| Formula | Space group | System | Theory | Substitution energy [eV] |
|---|---|---|---|---|
| Ag8Pt | I4/mmm | palladium on the silver site (PdAg) (next to 10 Ag and 2 Pt), 1 out of 24 | DFT-PBEsol | -0.13 |
| GaTi2C MAX phase | P63/mmc | lithium on the gallium site (LiGa), 1 out of 8 | r2SCAN+SOC | 2.01 |